Calculations on KLiSO4 (space group P63) with r2SCAN yield a magnetic moment of 0.00 μB per atom.